Computed values

Within PET-OMat-S+D3(BJ) (machine-learned potential), CdLiSb (P6$_3$mc) is found to have a V/N of 23.3 A^3/atom.